formula; symmetry; case; theory; remark; ³¹P Fermi contact hyperfine constant [MHz]; anisotropic part of the ³¹P hyperfine tensor, (A∥ − a_iso)/2 [MHz]
zinc-blende InP; F-43m; Ga on P's site, charge -1, spin 1/2, about C1 symmetry, nucleus: P with 4 In at 2.55 to 2.62 Å, 4.09 Å from the atom with the most spin; DFT-HSE06; the isotropic part lacks core polarization; 78.4; 17.4